{"compound": "monoclinic SrLa2SnO6", "space_group": "P21/c", "system": "(0 0 1)-oriented surface, 9.0 Å film", "method": "N12-SX", "theoretical band gap [eV]": 3.49}
{"compound": "monoclinic Ti6RhNi5", "space_group": "C2/m", "system": "(1 0 0)-oriented surface, 12.7 Å film", "method": "DFT (PBEsol)", "theoretical band gap [eV]": 0.00}
{"compound": "Ni2Cu", "space_group": "I41/amd", "system": "(101) surface, 10.3 Å film", "method": "DFT (PBEsol)", "theoretical band gap [eV]": 0.00}
{"compound": "Hf3Mn2Ag", "space_group": "P4/mmm", "system": "(110) surface, 4.4 Å film", "method": "DFT (PBEsol)", "theoretical band gap [eV]": 0.00}